DFT results

Formula & Symmetry & System & Method & Formation energy per atom [eV per atom] \\
\hline
CdNiTiTe$_{4}$ & R3m, rhombohedral & 2D sheet, 1 monolayer & rev-vdW-DF2 & -0.22 \\